Simulation summary

An O atom (bonded to 2 Ga and 1 Zn; 3.64 Å from the defect) at interstitial H (charge -1; as H on metal; nearest metals Zn at 1.6 Å, Zn at 1.7 Å, Ga at 3.3 Å, Zn at 3.4 Å and Zn at 3.5 Å) in non-crystalline Ga-Zn oxide of metal composition Ga:Zn = 1:5 was studied in LAK on r2SCAN geometries (remark: such values missed their lab check; a learned potential made the glass; usually not the lowest form at this charge; includes a lasting rearrangement of the glass; the sign means little, as η is near 1), where its ¹⁷O C_Q equals -5.00 MHz.